DFT results

Compound	Space group	Functional	Remark	Energy of mixing from SrO2 and BaO2 in the Pnma structure [meV/atom]
BaSr3O8	Pmm2	AM05	doubtful: it includes the strain energy of another functional's geometry	18.47